1. Tl3Pb (P63/mmc, hexagonal), (0001) surface plane, 8.4 Å film: DFT (LDA) WF 3.98 eV
2. W6Mo (R-3, rhombohedral), (11-20) surface plane, 11.9 Å film: MS2 (remark: doubtful: it includes the strain energy of another functional's geometry) surface energy σ 4.02 J m-2
3. FeB-type HfSi (Pnma), neutral Si vacancy, 32-atom cell: DFT (PBE) average nearest-neighbor outward relaxation at the defect site -0.027 angstrom, largest atomic shift in the host crystal 0.111 angstrom
4. Lu2Se3 (Immm), (010) surface, 11.0 Å film: DFT (PBEsol) ionization potential (IP) 5.59 eV
5. TiGeSb (P4/nmm, tetragonal), (100) surface plane, 5.5 Å film: DFT (LDA) WF 4.34 eV
6. TiGeSi (Fdd2, orthorhombic), (100) surface plane, 3.7 Å film: DFT (PBEsol) near-Fermi-level density of states (DOS, window half-width ≈ 0.2 eV) 0.646 states/eV per atom
7. ordered Sn0.5Ge0.5O2 (Cmmm, orthorhombic), (100) surface plane, 9.7 Å film: DFT (PBEsol) computed minimum direct band gap 0.678 eV
8. Rb3Cr2Cl9 (P63/mmc, hexagonal): PBEsol+U largest on-site spin moment 3.087 μB
9. gamma-MoC, (11-20) surface plane, 7.2 Å film: DFT (PBEsol) average distance from each atom to its closest neighbor 2.101 angstrom, slab thickness between the outermost nuclei 5.596 angstrom, shortest interatomic contact 2.022 angstrom
10. VS2 (P42/mnm, tetragonal), (100) surface plane, 11.3 Å film: DFT (PBEsol) near-Fermi-level density of states (DOS, window half-width ≈ 0.2 eV) 0.788 states/eV per atom
11. Zr3CN2 (P-3m1, trigonal), (10-10) surface plane, 5.6 Å film: DFT (PBEsol) average distance from each atom to its closest neighbor 2.079 angstrom, slab thickness between the outermost nuclei 4.229 angstrom, shortest interatomic contact 2.030 angstrom
12. YP (Fm-3m, cubic), (001) surface plane, 14.0 Å film: rev-vdW-DF2 near-Fermi-level density of states (DOS, window half-width ≈ 0.2 eV) 0.093 states/eV per atom
13. GeSi2N4 (Imma): hybrid DFT (HSE06) computed widest DOS gap near the Fermi level EF 3.240 eV, computed HOMO-LUMO gap 3.240 eV
14. ordered Hf0.5Zr0.5O2 (Pc, monoclinic), neutral O vacancy defect (site 3 of 4), 24-atom cell: DFT (PBE) average nearest-neighbor outward relaxation at the defect site 0.001 angstrom, largest atomic shift in the host crystal 0.064 angstrom
15. ordered In0.8Al0.2As (R3m, rhombohedral), (11-20) surface plane, 4.3 Å film: RPBE (remark: doubtful: it includes the strain energy of another functional's geometry) surface energy σ 0.32 J m-2
16. ordered Hf0.5Zr0.5SeTe (P2/m, monoclinic): PBE+D3(BJ) lattice parameter a 6.413 angstrom, cell length b 3.759 angstrom, lattice parameter c 6.595 angstrom